First-principles data

first transition state for NH3-assisted hydrolysis of the In–P bond in In(OH)2(H2O)-PH2 (InP cluster model) in aqueous solution, 3 further explicit waters, etchant at 1 mol/L, hydrolysis; at this point: H transfer by ωB97M-V/SMD//B3LYP-D4 => In–P(leaving group) Wiberg bond index 0.69, IAO partial charge of the leaving phosphorus atom 0.08 e
first intermediate in HF-induced In–P bond rupture in water for an In(OH)2(H2O)–PH2 cluster representing InP, 2 further explicit waters, etchant at 1 mol/L, a path on which the metal first binds the new group; at this point: with the bond whole and no new group other than water on the metal by ωB97M-V/SMD//B3LYP-D4 => In–P(leaving group) Wiberg bond index 0.46, IAO partial charge of the central In 1.48 e, IAO partial charge of the leaving phosphorus atom 0.20 e
first TS for hydrolysing the In-P bond of the In(OH)2(H2O)-PH2 cluster, a model of InP, in acid with H3O⁺ in water, 1 further explicit water, etchant at 1 mol/L, hydrolysis; at this point: 2 H transfers by ωB97M-V/SMD//B3LYP-D4 => In–P(leaving group) Wiberg bond index 0.73, IAO partial charge of the central In 1.46 e, IAO partial charge of the leaving phosphorus atom -0.05 e